Computed values

compound & space group & functional & computed E_g [eV] \\
\hline
SnGe₄C & #156 & PBE & 0.0 \\